Within ωB97M-V/SMD//B3LYP-D4, the first intermediate in the aqueous cleavage of the Hf-O bond of Hf(OH)3-OAl(OH)2(H2O) (a cluster model of doped or mixed HfO2) by HF2⁻ (3 further explicit waters, etchant at 1 mol/L, a path on which the metal first binds the new group; at this point: with the bond whole and a new group other than water on the metal) is found to have a Wiberg index of the scissile Hf–O bond to the leaving group of 0.39, a q_IAO(central Hf) of 1.79 e, an intrinsic atomic orbital (IAO) charge of the departing oxygen of -0.86 e and a Hf–F Wiberg index for the newly created bond of 0.67.